First-principles data

According to DFT (PBEsol), Na4KI5 [#166] (constrained to the Na4AgI5 lattice) has a mean electron effective mass of 0.26 m_e.
According to MGGAC, C2ClNO [#2] (at a pressure of 0.5 GPa) has a mean electron effective mass of 4.02 m_e.
At the rev-vdW-DF2 level, sulfur [#14] ([001] axis strained uniaxially by -2.4%) shows a mean electron effective mass of 0.77 m_e.
According to HSE06+D3(BJ), C2H2N4O12 [#14] ((010) biaxial strain, ε = -1.2%) has a mean electron effective mass of 6.50 m_e.
At the hybrid DFT (HSE06) level, KBrI6 [#166] shows a mean electron effective mass of 0.23 m_e.
At the DFT (r2SCAN) level, C4H6N2Se2Ge [Pmmn] shows a mean electron effective mass of 1.81 m_e.
At the r²SCAN+rVV10 level, RhSeBr [#156] shows a mean electron effective mass of 0.91 m_e.
According to vdW-DF2, scheelite-type CaMoO4 [I41/a] (+6.75% shear strain between [110] and [001]) has a mean electron effective mass of 2.66 m_e.
At the DFT (r2SCAN) level, Zn2SbPO6 [Cmcm] shows a mean electron effective mass of 0.84 m_e.
According to revTPSS, Cs5AuO2Te [#123] ([001] axis strained uniaxially by +1.5%) (remark: doubtful) has a mean electron effective mass of 0.59 m_e.
According to DFT (r2SCAN), PbAgAsS4 [#82] has a mean electron effective mass of 2.51 m_e.
As measured, Si3N4 (amorphous) has an electron mass of 0.5 m_e (film, approximate value). According to GFN1-xTB (tight binding), γ-silicon nitride [#227] ([110] axis strained uniaxially by -0.8%) has a mean electron effective mass of 1.05 m_e.
At the hybrid DFT (HSE06) level, Sr4SSe3 [#65] (remark: doubtful) shows a mean electron effective mass of 0.39 m_e.
At the GLLB-SC level, KAsHf2O6 [#38] (at a pressure of 9 GPa) shows a mean electron effective mass of 1.76 m_e.
According to SOGGA11, Ga3Al2P4As [#160] (constrained to the In3Al2P4As lattice) has a mean electron effective mass of 0.06 m_e.
According to DFT (r2SCAN), Y6ScGaN8 [#10] (+3% biaxial strain parallel to (001), zero out-of-plane strain) has a mean electron effective mass of 0.27 m_e.